Simulation summary

optB88-vdW//r²SCAN+rVV10 run on SiOCH, modeled as methylated amorphous SiO2 with 2.8 Si-CH3 and 1.4 OH per nm², reaction O-H* + Hf(MeCp)2Me2 → O-Hf(MeCp)2Me* + CH4 (Hf(MeCp)2Me2 = dimethylbis(methylcyclopentadienyl)hafnium), 1.45 nm² surface unit cell (remark: r2SCAN+rVV10 missed its lab check on barriers; one patch of a glass that a learned potential made; the slab may have a lower form) finished: activation barrier relative to the adsorbed state = 0.43 eV, saddle-point energy relative to the isolated reactants = -0.59 eV